crystal & system & method & remark & result \\
\hline
rutile TiO2 supercell (8 formula units) with 1 Al and 1 Ta substituting for Ti atoms & lowest-energy arrangement identified, coherent (110) epitaxial film on MoO2, Cm, a ≤ b in the ideal rutile setting, single-domain constant-strain response at 0 K & DFT (PBEsol) & the same calculation in r2SCAN+rVV10 missed its lab check; for one orientation of the dopants; the cell is polar, so this may be a frozen ferroelectric's response; undoped rutile TiO2 comes out much too soft & permittivity between fields of ±1 MV/cm (normal to the film) 93.0; polarization induced by 1 MV/cm (normal to the film) 8.15 μC/cm²; energy density stored at 1 MV/cm (normal to the film) 3.76 J/cm³ \\
perovskite-structured SrTiO3 & (001) film clamped to the lattice of LaNiO3, space group I4cm, pseudocubic axes a ≤ b, single domain at 0 K and fixed strain & r²SCAN+rVV10 with PBEsol's Born charges and ε∞ & this method missed its lab check; the cell is polar, so this may be a frozen ferroelectric's response; omits the quantum motion that keeps real SrTiO3 non-polar & permittivity between fields of ±1 MV/cm (normal to the film) 51.0; polarization induced by 1 MV/cm (normal to the film, in the stiffer sense) 3.80 μC/cm²; energy density stored at 1 MV/cm (normal to the film, in the stiffer sense) 1.83 J/cm³ \\
rutile TiO2 supercell (16 formula units) containing 1 oxygen vacancy and 2 Al substituting for Ti & P1 configuration, lowest in energy of those found, (101) film with biaxial strain η = -2%, ideal rutile setting, single domain at T = 0 K and constant strain & DFT (PBEsol) & the same calculation in r2SCAN+rVV10 missed its lab check; the rutile cell can't hold a distortion that may lower it; for one orientation of the dopants; the cell is polar, so this may be a frozen ferroelectric's response; undoped rutile TiO2 comes out much too soft & permittivity between fields of ±1 MV/cm (normal to the film) 219; polarization induced by 1 MV/cm (normal to the film, in the stiffer sense) 15.41 μC/cm²; energy density stored at 1 MV/cm (normal to the film, in the stiffer sense) 5.72 J/cm³ \\
perovskite-structured SrHfO3 & (001) thin film at a biaxial misfit strain of +3%, Pnma symmetry, a ≤ b in pseudocubic notation, single-domain state at 0 K, mechanically clamped & r²SCAN+rVV10 with PBEsol's Born charges and ε∞ & not checked against measurements & permittivity between fields of ±1 MV/cm (normal to the film) 25.3; polarization induced by 1 MV/cm (normal to the film) 2.16 μC/cm²; energy density stored at 1 MV/cm (normal to the film) 1.07 J/cm³ \\
Sr4Ti3O10:Hf (Ruddlesden-Popper structure, 1 Hf in place of Ti per 2 f.u.) & stress-free, space group C2/m, the ideal Ruddlesden-Popper cell's axes a ≤ b, single domain at 0 K and fixed strain & r²SCAN+rVV10 with PBEsol's Born charges and ε∞ & this method missed its lab check & permittivity between fields of ±1 MV/cm (along a) 112; polarization induced by 1 MV/cm (along a) 9.86 μC/cm²; energy density stored at 1 MV/cm (along a) 4.22 J/cm³ \\
rutile TiO2 with 3 Sc for Ti and 1 interstitial Sc in 16 formula units & lowest arrangement found, stress-free, space group P1, the ideal rutile cell's axes a ≤ b, single domain at 0 K and fixed strain & DFT-LDA & the same calculation in r2SCAN+rVV10 missed its lab check; the rutile cell can't hold a distortion that may lower it; undoped rutile TiO2 comes out much too soft & permittivity between fields of ±1 MV/cm (along c) 58.6; polarization induced by 1 MV/cm (along c, in the stiffer sense) 5.05 μC/cm²; energy density stored at 1 MV/cm (along c, in the stiffer sense) 2.53 J/cm³; polarization induced by 1 MV/cm (along c, in the softer sense) 5.15 μC/cm²; energy density stored at 1 MV/cm (along c, in the softer sense) 2.59 J/cm³ \\
anatase TiO2 with 4 Ga for Ti and 4 Ta for Ti in 8 formula units & lowest arrangement found, stress-free, space group P2/c, the ideal anatase cell's axes a ≤ b, single domain at 0 K and fixed strain & r²SCAN+rVV10 with PBEsol's Born charges and ε∞ & this method missed its lab check & permittivity between fields of ±1 MV/cm (along b) 14.4; polarization induced by 1 MV/cm (along b) 1.19 μC/cm²; energy density stored at 1 MV/cm (along b) 0.59 J/cm³ \\
rutile TiO2 supercell (8 formula units) with 2 Sc and 2 Ta substituting for Ti atoms & lowest arrangement found, stress-free, space group Imma, the ideal rutile cell's axes a ≤ b, single domain at 0 K and fixed strain & DFT-LDA & the same calculation in r2SCAN+rVV10 missed its lab check; functionals disagree on whether it's polar; undoped rutile TiO2 comes out much too soft & permittivity between fields of ±1 MV/cm (along c) 225; polarization induced by 1 MV/cm (along c) 19.81 μC/cm²; energy density stored at 1 MV/cm (along c) 7.72 J/cm³ \\
rutile TiO2/SiO2 (001) superlattice & 1 and 1 cation planes in turn, stress-free, space group Cmmm, the ideal rutile cell's axes a ≤ b, single domain at 0 K and fixed strain & DFT (PBEsol) & the same calculation in r2SCAN+rVV10 missed its lab check; undoped rutile TiO2 comes out much too soft & permittivity between fields of ±1 MV/cm (normal to the layers) 174; polarization induced by 1 MV/cm (normal to the layers) 15.34 μC/cm²; energy density stored at 1 MV/cm (normal to the layers) 5.41 J/cm³ \\
perovskite-structured KNbO3 & (001) film at +1% biaxial strain, space group Amm2, pseudocubic axes a ≤ b, single domain at 0 K and fixed strain & r²SCAN+rVV10 with PBEsol's Born charges and ε∞ & this method missed its lab check; the cell is polar, so this may be a frozen ferroelectric's response & permittivity between fields of ±1 MV/cm (normal to the film) 168; polarization induced by 1 MV/cm (normal to the film) 14.77 μC/cm²; energy density stored at 1 MV/cm (normal to the film) 5.05 J/cm³ \\
rutile phase of TiO2 & single-domain C2/m phase at 0 K, (111) thin film with +0.5% in-plane biaxial strain, axes as in undistorted rutile, a ≤ b, strain held fixed & DFT-LDA & the same calculation in r2SCAN+rVV10 missed its lab check; undoped rutile TiO2 comes out much too soft & permittivity between fields of ±1 MV/cm (normal to the film) 232; polarization induced by 1 MV/cm (normal to the film) 20.43 μC/cm²; energy density stored at 1 MV/cm (normal to the film) 8.95 J/cm³ \\
rutile-phase TiO2 containing 1 Sc in place of Ti and 1 F in place of O per 8 formula units & lowest-energy configuration found, relaxed at zero stress, space group Imm2, ideal rutile axes a ≤ b, single domain, clamped, 0 K & DFT (PBEsol) & the same calculation in r2SCAN+rVV10 missed its lab check; undoped rutile TiO2 comes out much too soft & permittivity between fields of ±1 MV/cm (along b) 115; polarization induced by 1 MV/cm (along b, in the stiffer sense) 10.05 μC/cm²; energy density stored at 1 MV/cm (along b, in the stiffer sense) 4.89 J/cm³; polarization induced by 1 MV/cm (along b, in the softer sense) 10.06 μC/cm²; energy density stored at 1 MV/cm (along b, in the softer sense) 4.97 J/cm³ \\